formula; symmetry; case; functional; remark; result
gaseous Ta(NtBu)(NEtMe)3; -; name: (tert-butylimido)tris(ethylmethylamido)tantalum (TBTEMT); ωB97M-V//ωB97X-D3(BJ); the ion is at best metastable; "Ta 5d AO contribution to the excess-electron MO (optimized anion) 72 %; Ta 6s AO contribution to the excess-electron MO (optimized anion) 9 %; N 2p AO contribution to the excess-electron MO (optimized anion) 7 %; r_rms (added-electron orbital, anion at its optimized geometry) 1.8 Å"
lone manganese adatom on suspended monolayer 1H-WSe2 with one W and three of its coordinating Se atoms missing, cut from the upper surface; -; -; rev-vdW-DF2 on r2SCAN+rVV10 geometries; "not checked against measurements; leaving the opening costs more"; "energy barrier for penetration through the sheet from above, measured from the landing site 0.14 eV; crossing barrier from the lower face to the upper face, with the landed adatom as initial state 0.01 eV"
metathesis reaction MoOCl4 + AlI3 → MoOCl3I + AlClI2 in the gas phase; -; -; r2SCAN-D4//ωB97X-D3(BJ); "not checked against measurements; the saddle lies below the separated products; part of the path wasn't followed, so the barrier may be higher"; relative enthalpy ΔH of the singlet TS at 298 K (separated reactants as zero) -33.7 kJ/mol
amorphous SiO2 with 4.1 OH per nm²; -; "C atom (in a molecule with no bond to the surface; bonded to 3 H and Ga; C-Ga 1.96 Å) of intact adsorbed GaMe3, coverage 0.69 per nm²"; HSE06 ΔSCF on r2SCAN+rVV10 geometries; "not checked against measurements; one small patch, and a learned potential made the glass; the surface is metastable, as it has a lower form"; chemical shift ΔE_b of the C 1s core level relative to C with 3 H and one Ga as bonded neighbours in an isolated Ga(CH3)3 molecule -0.81 eV
bare (100)-oriented copper surface; -; ordered monolayer of the thiol C8H18S (R-SH → RS* + ½ H2, R = octyl), packing density 4.51 molecules/nm², 2 per supercell; rev-vdW-DF2; "this kind of calculation missed its lab check; without the metal adatoms that real thiolates bind; such tilts were far too large"; avg. tail tilt vs. surface normal 38 °
HfZrO4; Pc, #7; substitutional Ge on the Hf site (Ge_Hf), polar orthorhombic phase, Hf and Zr in alternate (001) planes, charge 0, atom: O with 1 Ge at 1.86 Å, 1 Hf at 2.22 Å and 1 Zr at 2.26 Å, 1.9 Å from the defect; HSE06 ΔSCF on r2SCAN geometries; such values missed their lab check; "O 1s binding energy shift with respect to the corresponding site in the pristine bulk 0.28 eV; ΔE_B(O 1s) relative to the perfect-crystal O site average 0.04 eV"
thermal ALD of CuAl2 on Al-terminated θ-CuAl2(001) from Cu(hfac)2, then AlH(CH3)2; -; doses: 10 Pa for 2 s then 100 Pa for 10 s, with 5 s purges, hfac: hexafluoroacetylacetonate; a mean-field microkinetic model on rev-vdW-DF2 (worse than guessing on published processes); "this model missed its lab check; the precursor already loosens a ligand as it lands; the model has no sink for the precursor's carbon, so any that stays limits growth; saturation is unsure, as dense layers rebuild the surface; no growth of CuAl2, with solid Al2O3 favoured; that may be false, as this functional puts deposition too far uphill; the co-reactant alone keeps depositing its own metal"; "net growth per cycle of aluminum at a deposition temperature of 100 °C 0.00 atoms/nm²; net growth per cycle of copper at a deposition temperature of 100 °C 0.00 atoms/nm²"
Pt; Fm-3m, #225; substrate-free layer, 0.45 nm thick, parallel to the (111) plane, 2 monolayers; PBEsol; -; geometry-optimised interlayer separation (layers 1 and 2 from the top) 2.283 Å